First-principles data

ordered Sn₀.₅Ge₀.₅S (010) surface (Cm), 4.0 Å thick film by DFT (PBE) => electron affinity 3.64 eV